First-principles data

ytterbium iridium germanide YbIrGe3 [No. 107], 193Ir nuclear gamma resonance (NGR) spectrum
functional: r2SCAN meta-GGA
Ir isomer shift relative to Ir metal: 0.27 mm/s

gallium zirconium sulfide GaZr5S8 [No. 12]
functional: r2SCAN meta-GGA
average Ga Bader charge: 0.63 e
average Zr Bader charge: 1.92 e
average S Bader charge: -1.28 e

silver manganese telluride Ag2MnTe3 [No. 15]
functional: r²SCAN+rVV10
magnetic polarization J: 0.27 T
Fermi-level spin polarization: 66 %

Ag3In3Ga8 [Immm]
functional: r2SCAN meta-GGA
cell volume per atom: 20 Å^3/atom

Mg8Sn2Bi [C2/m]
functional: r2SCAN meta-GGA
6p-projected electron count per Bi site in the occupied bands: 4.6
centroid of the occupied Bi 6p PDOS (EF = 0): -3.19 eV

AcRe2O8Br [No. 12]
functional: r2SCAN meta-GGA
2p-projected electron count per O site in the occupied bands: 4.6
occupied O 2p band center relative to the valence band maximum: -3.07 eV
4p-projected electron count per Br site in the occupied bands: 5.4
occupied Br 4p band center relative to the valence band maximum: -0.26 eV

InTi4N2S [No. 187]
functional: r2SCAN meta-GGA
average In Bader charge: -0.87 e
average Ti Bader charge: 1.52 e
average N Bader charge: -1.93 e
average S Bader charge: -1.34 e

CeNdH2Br4 [No. 187]
functional: HSE06 hybrid DFT
remark: 4f levels left out
computed VBM–CBM gap: 4.1 eV

La6AsTe3S2 [No. 12]
functional: r²SCAN+rVV10
computed Eg (with SOC): 0.00 eV

FeNb4C2S4 [P2/m]
functional: r2SCAN meta-GGA
DOS(EF): 0.28 per eV per atom

CmSF [P4/nmm]
functional: r2SCAN meta-GGA
average Bader charge of Cm: 2.05 e
average S Bader charge: -1.23 e
average F Bader charge: -0.82 e

U2Ir2Sn intermetallic [No. 127]
functional: r2SCAN meta-GGA
DOS(EF): 1.35 per eV per atom